Calculations on a surface O atom (bonded to 4 La; 0.8 Å below the adsorbate-free surface's top heavy atom) beside reacted HF (split into F (on La) and H (on O)) on adsorbate-free hexagonal La2O3(0001) (adsorbed at an areal density of 0.83/nm²) with r²SCAN ΔSCF on r²SCAN+rVV10 geometries (remark: its lab check passed, but had no case like this; other products may be lower; a little less sure, as it converged slowly) yield a core-level O 1s binding energy (from the vacuum level of the adsorbate-free surface, calibrated to one measured line) of 533.11 eV. With RPBE + harmonic transition-state theory on rescaled rev-vdW-DF2 geometries and vibrations, we obtain for near-surface diffusion of atomic P into the W(110) slab (1.8 P/nm², surface → subsurface (2.15–4.3 Å), most stable sites) (remark: not checked against measurements; the saddle leads to a state with a displaced host atom) a log10 of the rate constant in s⁻¹ (200 °C) of -76.8, a log10 of the rate constant in s⁻¹ (300 °C) of -61.3 and a log10 of the rate constant in s⁻¹ (400 °C) of -50.4. With HSE06 hybrid DFT, we obtain for Hf(Al)–C(N) in w-aluminum nitride (charge +1, spin 1/2, about C3v symmetry, nucleus: Al with 4 N at 1.88 to 1.95 Å, 7.05 Å from the atom with the most spin) (remark: the isotropic part lacks core polarization) an isotropic ²⁷Al hyperfine coupling a of 0.36 MHz and an axial ²⁷Al hyperfine coupling b (A∥ = a + 2b) of 0.30 MHz. Calculations on an In atom (with a share of the trapped electrons; neighbours O at 2.18, 2.25, 2.25 and 2.26 Å; nearest metal In at 3.08 Å; 1.91 Å from the defect) at an O vacancy with one H 3.8 Å away (charge -1; as H on metal; the missing O was bonded to 3 In; the metals nearest to the vacant site are In at 1.8 Å, In at 1.9 Å, In at 2.2 Å, In at 3.5 Å and In at 3.5 Å) in In2O3 in the amorphous phase with LAK on r²SCAN geometries (remark: such values missed their lab check, which had only other elements; a learned potential made the glass; it may ionize in a larger cell; metals trap two of the electrons, and in HSE06 such forms are almost never as stable as charge +1; the sign means little, as η is near 1) yield a quadrupole coupling C_Q of ¹¹⁵In of 216 MHz and a field-gradient asymmetry η of 0.98. With ωB97M-V/SMD//B3LYP-D4, we obtain for the first intermediate in the aqueous cleavage of the Hf-N bond of Hf(NH2)3-NHHf(NH2)3 (a cluster model of a nitrogen-rich nitride of Hf) by F⁻ (3 further explicit waters, etchant at 1 mol/L, a path on which the metal first binds the new group; at this point: with the bond whole and a new group other than water on the metal) a Hf-N Wiberg bond order (bond to the leaving group) of 0.46, an intrinsic atomic orbital charge on the central Hf of 1.53 e and an intrinsic atomic orbital charge on the leaving N of -0.98 e. Calculations on Mn at the Σ9 (221)[1-10] symmetric tilt grain boundary in bcc Mo (substituting for Mo, 3.36 solute atoms per nm²) with r2SCAN meta-GGA yield a shortest Mn-Mo distance of 2.36 Å, a Bader charge of the Mn solute of -0.16 e and an expansion normal to the boundary, relative to the clean one of -0.17 Å. With PBEsol on r²SCAN geometries, we obtain for Bi(N) in dimolybdenum nitride (Mo2N) (space group I4_1/amd) (remark: not checked against measurements; the host's order may not be its lowest; the perfect host can distort, which makes this less sure) a solution energy (against bulk Bi and N2) of 10.65 eV. With r2SCAN meta-GGA, we obtain for Li(i)–B(Ge) in diamond-cubic germanium (space group Fd-3m) (at the measured lattice, charge 0, C3v symmetry, atom: the defect's B, with 4 Ge and 1 Li as neighbours) (remark: may depend on the cell's size and k-points) a single-atom (Einstein) wavenumber (stiffest axis, with all other atoms held) of 548 cm-1, a single-atom (Einstein) wavenumber (middle axis, with all other atoms held) of 473 cm-1 and a single-atom (Einstein) wavenumber (softest axis, with all other atoms held) of 473 cm-1.